Simulation summary

Task: estimate the HSE06 hybrid DFT result for Mg2ZnCdHf2O8 [Imm2] (on the lattice of Mg2ZnCdPt2O8).
Answer: average nearest-neighbor distance 2.021 Å and mean Hf-site bond distance (CN = 6) 2.062 Å